DFT results

amorphous InGaZnO$_{4}$ cooled from the melt at 270 K/ps, O atom (neighbours Ga at 1.82 Å (which has 3 O), Ga at 1.84 Å (4 O), Zn at 1.99 Å (4 O); 3.02 Å from the defect) at an O vacancy (charge +1; the missing O was bonded to 1 In, 1 Ga and 1 Zn; nearest metals Zn at 1.7 Å, Ga at 2.1 Å, In at 2.5 Å, Ga at 3.2 Å and Ga at 3.5 Å)
functional: HSE06 on r²SCAN geometries
remark: a learned potential made the glass; this form is never the stable one in HSE06
local s spin magnetization inside the PAW sphere: 0.003 electrons
p-orbital spin population in the atom's PAW sphere: 0.054 electrons